Simulation summary

| crystal | space group | theory | cell volume per atom [Å^3/atom] |
|---|---|---|---|
| Bi(OH)Te·2H2O | Cm | optB86b-vdW | 14.4 |